formula; symmetry; case; theory; remark; highest-frequency Γ mode without LO–TO splitting [1/cm]
La2Pd2PSbO2; P4mm; -; r²SCAN; without LO-TO splitting; 385
TiAlO3; R-3; -; GGA-PBEsol; without LO-TO splitting; 714
Ti4ZrC4; I4/m; -; r²SCAN; without LO-TO splitting; 642
yttrium oxytelluride; I4/mmm; +0.8% biaxial strain parallel to (110); r²SCAN; without LO-TO splitting; 520
K2YO6Br; Fm-3m; -; vdW-DF-cx; without LO-TO splitting; 708
LaCu2Ga3; P6/mmm; -; AM05; without LO-TO splitting; 277
Pt8AgAu; P2/m; -; r²SCAN; without LO-TO splitting; 204
CdPb3Sn2Te6; Pm; at p = 3 GPa; GGA-PBEsol; without LO-TO splitting; 139
YInGe2O7; C2; -; GGA-PBEsol; without LO-TO splitting; 882
CSi3; R3m; -; GGA-PBEsol; without LO-TO splitting; 759
BiAlPAs; P-4m2; -; GGA-PBEsol; without LO-TO splitting; 376
Cr3MnSn2; P4mm; -; r²SCAN; without LO-TO splitting; 335
CsLiSnBr4Cl2; C2; -1% biaxial strain parallel to (001); PET-MAD-S 1.6 (machine-learned potential); without LO-TO splitting; 293
Mg2SnTe3; Immm; -; PET-OMAD-S (machine-learned potential); without LO-TO splitting; 202
Y2O; P63mc; -; GGA-PBEsol; without LO-TO splitting; 332
VRh; Cmmm; +1.6% [001] uniaxial strain; r²SCAN; without LO-TO splitting; 330
MgHe2TiF6; Fm-3m; -; r²SCAN; without LO-TO splitting; 672
B5P2AsBi2; C2; at p = 10 GPa; r²SCAN; without LO-TO splitting; 803
Zr5Mo2; I4/mmm; -; HSE; without LO-TO splitting; 217
ordered Zr0.5Ti0.5ZnCuIn; P-4m2; -; GGA-PBEsol; without LO-TO splitting; 238
NaBi2TaO6; R3; -1.5% biaxial strain parallel to (10-10); GGA-PBEsol; without LO-TO splitting; 715
A15 Mo3Sn; Pm-3n; -1.6% biaxial strain in the (110) plane; PET-MAD-S 1.6 (machine-learned potential); without LO-TO splitting; 251
Au3AgZn4; R-3m; at p = 20 GPa; HSE; without LO-TO splitting; 204
LuTaS4; C2/c; +1.5% [001] uniaxial strain; HSE12+SOC; without LO-TO splitting; 446